Calculated properties

[r²SCAN ΔSCF on r²SCAN+rVV10 geometries] bare, unpassivated (0001) surface of the α polymorph of Al2O3, C atom (bonded to 3 H and N) of intact adsorbed MeNH2, coverage 0.73 × 10¹⁴ cm⁻²: C 1s binding energy (referenced to the vacuum level of the adsorbate-free surface, calibrated to one measured line) = 292.05 eV
[r²SCAN ΔSCF on r²SCAN+rVV10 geometries] OH-terminated m-HfO2(-111) (terminal OH: 2.3 nm⁻², bridging OH: 2.3 nm⁻²), C atom (in C3H7AlO; bonded to H, O and 2 C) of the adsorbed product of the step O-H* + O-AlMe(OiPr)* → (O)2Al(OiPr)* + CH4 (earlier: AlMe2(OiPr) monomer binds at O-H and loses Me as CH4), coverage 0.76 × 10¹⁴ cm⁻² (remark: its lab check passed, but had no case like this; the product may have lower forms): C 1s binding energy (referenced to the vacuum level of the adsorbate-free surface, calibrated to one measured line) = 291.47 eV